Simulation summary

| Formula | Symmetry | Functional | Remark | ω_max(Γ) [1/cm] |
|---|---|---|---|---|
| cubic Sr3PBr3 | Pm-3m, no. 221 | DFT (LDA) | without LO-TO splitting | 207 |